With PBEsol on r²SCAN+rVV10 geometries, we obtain for a freestanding (001)-oriented tetragonal ZrO₂ (P42/nmc) thin film with a thickness of 6 cation layers (indexing cell 3.6 Å × 3.6 Å × 5.2 Å, H₂O uptake of 3 per 26 Å² per side) (remark: not checked against measurements; the film left that phase as it relaxed, and what it became depends on the search) a slab energy in excess of the bulk crystal and free H₂O at 0 K, divided by the total area of both surfaces of -0.631 J/m2 and an E_rel w.r.t. monoclinic P21/c bulk and H₂O(g) at 0 K of -91.0 meV per cation.